Simulation summary

1. InGaZnO₄ in the amorphous state, Ga atom (bonded to 4 O; 2.72 Å from the defect) at interstitial H (charge -1; as H on metal; nearest metals Zn at 1.6 Å, Ga at 1.8 Å, Ga at 2.7 Å, In at 3.1 Å and Ga at 3.3 Å): HSE06 on r2SCAN geometries (remark: such values missed their lab check; a learned potential made the glass; usually not the lowest form at this charge; the sign means little, as η is near 1) quadrupole coupling C_Q of ⁷¹Ga -9.2 MHz